Simulation summary

1. Cu2MgGeTe4 (I-42m, tetragonal), temperature: 600, bands: hse06, carriers: electrons, doping: 19: AMSET without the carriers' screening of phonons (r²SCAN's bands fitted to HSE06's, with spin-orbit coupling) Seebeck coefficient with 10¹⁹ electrons per cm³ at 600 K by AMSET -309 μV/K
2. emplectite BiCuS2, temperature: 600, bands: hse06, carriers: electrons, doping: 19: AMSET without the carriers' screening of phonons (r²SCAN's bands fitted to HSE06's, with spin-orbit coupling) Seebeck coefficient with 10¹⁹ electrons per cm³ at 600 K by AMSET -477 μV/K, peak power factor with electrons at 600 K by AMSET 24.4 μW/(cm K²), peak power factor with electrons at 600 K by AMSET along the best axis 55.3 μW/(cm K²), ratio of the best axis's peak power factor with electrons at 600 K by AMSET to the worst axis's at that doping 15.5, peak figure of merit with electrons at 600 K for an assumed lattice 0.72
3. BiCuSe2 (Pnma, orthorhombic), temperature: 600, bands: hse06, carriers: electrons, doping: 19: AMSET without the carriers' screening of phonons (r²SCAN's bands fitted to HSE06's, with spin-orbit coupling) Seebeck coefficient with 10¹⁹ electrons per cm³ at 600 K by AMSET -458 μV/K, peak power factor with electrons at 600 K by AMSET 31.0 μW/(cm K²), peak power factor with electrons at 600 K by AMSET along the best axis 64.0 μW/(cm K²), ratio of the best axis's peak power factor with electrons at 600 K by AMSET to the worst axis's at that doping 13.2, peak figure of merit with electrons at 600 K for an assumed lattice 0.84
4. ScSbSe3 (R3m, rhombohedral), temperature: 600, bands: hse06, carriers: electrons, doping: 19: AMSET without the carriers' screening of phonons (r²SCAN's bands fitted to HSE06's, with spin-orbit coupling) Seebeck coefficient with 10¹⁹ electrons per cm³ at 600 K by AMSET -320 μV/K, peak power factor with electrons at 600 K by AMSET 5.7 μW/(cm K²), peak power factor with electrons at 600 K by AMSET along the best axis 9.0 μW/(cm K²), ratio of the best axis's peak power factor with electrons at 600 K by AMSET to the worst axis's at that doping 1.1, peak figure of merit with electrons at 600 K for an assumed lattice 0.21